Computed values

Crystal & Space group & System & Functional & Remark & Mean electron effective mass [electron masses] \\
\hline
InAg$_{3}$Ga$_{4}$S$_{8}$ & P4/m & - & r²SCAN & - & 0.54 \\
Sn3GeSe4 & Cmc21 & - & rev-vdW-DF2 & doubtful & 0.21 \\
ordered MoTe$_{1.5}$S$_{0.5}$ & Cm & - & rev-vdW-DF2 & - & 0.76 \\
Zr$_{2}$TiS$_{4}$Se$_{2}$ & Cm & - & r2SCAN+D3(BJ) & doubtful & 0.73 \\
BeZn$_{2}$STe$_{2}$ & P6$_{3}$mc & - & SOGGA & - & 0.16 \\
Rh$_{2}$BiPS$_{2}$ & P2$_{1}$ & - & r²SCAN & doubtful: two programs disagree under PBEsol & 0.39 \\
Lu4C3 & I-43d & - & HSE06 & - & 0.23 \\
AgCuAl$_{2}$Te$_{4}$ & I-42m & - & HSEsol & - & 0.15 \\
Bi$_{2}$Se$_{2}$Te & R3m & nanosheet, 2 layers & HISS & - & 0.13 \\
Na$_{5}$PO$_{4}$Te & P4/nmm & - & PBEsol & - & 0.36 \\
HfS2 & R-3m & sheet, 2 layers & HSE12 & - & 0.42 \\
Sc$_{5}$CuSe$_{2}$S$_{6}$ & R3m & - & r²SCAN & doubtful: the result may have an error that comes from the set-up or the analysis & 0.63 \\